First-principles data

Crystal	Symmetry	Case	Method	Remark	Surface energy per unit area [J/m^2]
Heusler Co2MnGa	Fm-3m	(110) surface, 8.0 Å film	DFT (r2SCAN)	doubtful: it includes the strain energy of another functional's geometry	2.23
BiLi3(0001) surface	P6_3/mmc	thickness t = 4.2 Å	PET-MAD-S 1.6 (machine-learned potential)	-	0.39
CrRe2(0001) surface	P-3m1	thickness t = 13.1 Å	PW91	doubtful: it includes the strain energy of another functional's geometry	2.18
Pt2Si3(0001) surface	P6_3/mmc	thickness t = 6.0 Å	DFT (r2SCAN)	-	1.32